Simulation summary

Crystal & Case & Functional & Remark & Share of the assigned vibration in the band [%] \\
\hline
α-cristobalite SiO2(101) surface with 4.9 single silanol groups per nm² & band of the wag of CH2 bonded to two C (mixed with the C-C stretch of CH2 bonded to two C; C-C stretch of CH bonded to two C and Ir; the lower in wavenumber of 2 such; one mode per cell) at the reacting site after the step O-H* + Ir(MeCp)(chd) → O-Ir(chd)* + MeCpH (chd = 1,3-cyclohexadiene), slab model with a cell area of 1.6 nm² & r²SCAN+rVV10 & the product may have lower forms & 37 \\
bare (110)-oriented Mo & band of the bend of CH bonded to two C and two Mo (mixed with the C-C stretch of CH bonded to two C and two Mo; the 3rd highest in wavenumber of 7 such; 2 modes per cell) at the reacting site after the step RuCp2 → Ru(C5H5)* + C5H5*, slab model with a cell area of 1.1 nm² & r²SCAN+rVV10 & the product may have lower forms & 67 \\
α-Al2O3(0001) (hydroxylated, bridging OH: 15.3 nm⁻²) & band of the rock of CH3 bonded to Si (mixed with the antisymmetric Si-C stretch of CH3 bonded to Si; Al-O stretch of OH bonded to two Al; the 3rd highest in wavenumber of 3 such; 2 modes per cell) at the reacting site after the step O-H* + SiMe3(NMe2) → O-SiMe3* + HNMe2, slab model with a cell area of 1.4 nm² & r²SCAN+rVV10 & the product may have lower forms & 50 \\
hydroxylated (-111) face of monoclinic-phase HfO2 with singly coordinated OH at 2.3 nm⁻² and bridging OH at 2.3 nm⁻² & band of the skeletal bend at C bonded to two C and N (mixed with the bend of CH bonded to two C; the highest in wavenumber of 3 such; one mode per cell) at the reacting site after the step OH* + aniline → NHPh* + H2O, slab model with a cell area of 1.3 nm² & r²SCAN+rVV10 & the product may have lower forms & 50 \\